Simulation summary

r²SCAN+rVV10 gives NbPo2 (P63/mmc) a ⟨γ⟩_Wulff of 0.33 J/m², a dominant facet family's share of the equilibrium crystal shape (ECS) area of 50 %, an equilibrium morphology flatness of 2.54, a degree of elongation of the equilibrium particle shape of 1, a particle sphericity from the Wulff construction of 0.80 and a nanoparticle formation energy (size 5 nm) of -0.135 eV per atom.

r²SCAN+rVV10 gives Na6Zn3Si3Se8S4 (I-42m) a ⟨γ⟩_Wulff of 0.42 J/m², a dominant facet family's share of the equilibrium crystal shape (ECS) area of 37 %, an equilibrium morphology flatness of 1, a degree of elongation of the equilibrium particle shape of 2.18, a particle sphericity from the Wulff construction of 0.88 and a nanoparticle formation energy (size 5 nm) of -0.907 eV per atom.

r2SCAN predicts that Ti6C5 (P3112) has a ⟨γ⟩_Wulff of 2.01 J/m², a dominant facet family's share of the equilibrium crystal shape (ECS) area of 99 %, an equilibrium morphology flatness of 1, a degree of elongation of the equilibrium particle shape of 1, a particle sphericity from the Wulff construction of 0.81 and a nanoparticle formation energy (size 5 nm) of -0.778 eV per atom.

r2SCAN gives Ta (P6/mmm) a ⟨γ⟩_Wulff of 2.52 J/m², an equilibrium morphology flatness of 1, a degree of elongation of the equilibrium particle shape of 1.02, a particle sphericity from the Wulff construction of 0.98 and a nanoparticle formation energy (size 5 nm) of 0.471 eV per atom. In the lab, Ta (phase not stated) shows a mean surface energy of 2.5 J/m² (at melting point).

r²SCAN+rVV10 gives Sn4Cs4Ge5 (I4mm) a ⟨γ⟩_Wulff of 0.19 J/m² and an equilibrium morphology flatness of 1.

r2SCAN gives anatase HfO2 (I41/amd) a ⟨γ⟩_Wulff of 1.14 J/m², an equilibrium morphology flatness of 1, a degree of elongation of the equilibrium particle shape of 1.26, a particle sphericity from the Wulff construction of 0.88 and a nanoparticle formation energy (size 5 nm) of -3.632 eV per atom.

r2SCAN gives Zr2CN (R-3m) a ⟨γ⟩_Wulff of 1.60 J/m², a dominant facet family's share of the equilibrium crystal shape (ECS) area of 100 %, an equilibrium morphology flatness of 1, a degree of elongation of the equilibrium particle shape of 1, a particle sphericity from the Wulff construction of 0.81 and a nanoparticle formation energy (size 5 nm) of -1.339 eV per atom.

r2SCAN predicts that YCa2LiSeS3 (Pnma) has a ⟨γ⟩_Wulff of 0.49 J/m², a dominant facet family's share of the equilibrium crystal shape (ECS) area of 67 %, an equilibrium morphology flatness of 1, a degree of elongation of the equilibrium particle shape of 1.04, a particle sphericity from the Wulff construction of 0.81 and a nanoparticle formation energy (size 5 nm) of -2.133 eV per atom.

r2SCAN predicts that GeWO4 (P21/c) has a ⟨γ⟩_Wulff of 0.26 J/m², a dominant facet family's share of the equilibrium crystal shape (ECS) area of 35 % and a nanoparticle formation energy (size 5 nm) of -1.879 eV per atom.

r²SCAN+rVV10 predicts that NbCu2CsSe2S2 (P-4) has a ⟨γ⟩_Wulff of 0.27 J/m², a dominant facet family's share of the equilibrium crystal shape (ECS) area of 73 %, an equilibrium morphology flatness of 1, a degree of elongation of the equilibrium particle shape of 2.32, a particle sphericity from the Wulff construction of 0.81 and a nanoparticle formation energy (size 5 nm) of -0.841 eV per atom.

r²SCAN+rVV10 predicts that W8TaGaSe3S15 (P-3m1) has a ⟨γ⟩_Wulff of 0.35 J/m², a dominant facet family's share of the equilibrium crystal shape (ECS) area of 78 %, an equilibrium morphology flatness of 9.21 and a degree of elongation of the equilibrium particle shape of 1.

r2SCAN gives PbTi2HfC2 (P63/mmc) a ⟨γ⟩_Wulff of 1.74 J/m², a dominant facet family's share of the equilibrium crystal shape (ECS) area of 45 %, an equilibrium morphology flatness of 1.13, a degree of elongation of the equilibrium particle shape of 1, a particle sphericity from the Wulff construction of 0.91 and a nanoparticle formation energy (size 5 nm) of -0.632 eV per atom.